Ge(100)-(2×1)-H with singly H-terminated dimer atoms, reaction Ge-H* + AlMe3 → Ge-Me* + AlHMe2 (ligand's swap with surface hydrogen), surface supercell of 1.28 nm² | RPBE//r2SCAN+rVV10 (remark: not checked against measurements) | adsorption energy before reaction (negative if bound) 0.29 eV | reaction energy (from the separated reactants to the separated products) 0.23 eV | reaction energy (from the separated reactants to the adsorbed products, before desorption) 0.54 eV | desorption energy of the gaseous product -0.31 eV
F/Si(100)-(2×1) with F-Si-Si-F dimers, etch step (*Si)2(*SiF)SnF + HF(g) → (*Si)2SnF2 + *SiHF (HF breaking the Sn-Si dimer bond; Sn in place of the reacting Si atom), in-plane cell area of 1.18 nm² | HSE06-D3(BJ)//r2SCAN+rVV10 (remark: not checked against measurements) | adsorption energy before reaction (negative if bound) -0.55 eV
non-crystalline SiO2 with 4.1 F atoms per square nanometre, etch step (*O)SiF3 + Cl(g) → *O• + SiClF3(g) (Cl• breaking the last Si-O back bond, from the Si side; once the site has reacted with 2 HF), one Si at the site coordinated before the step to F at 1.56, 1.57 and 1.57 Å and O at 1.60 Å, 1.45 nm² simulation cell | rev-vdW-DF2//r2SCAN+rVV10 (remark: not checked against measurements; one patch of a glass that a learned potential made; one site of one small amorphous model; the surface is metastable, as it has a lower form; without the halogen atom's spin-orbit coupling) | adsorption energy before reaction (negative if bound) -0.28 eV | reaction energy (from the separated reactants to the separated products) 1.36 eV | reaction energy (from the separated reactants to the adsorbed products, before desorption) 0.93 eV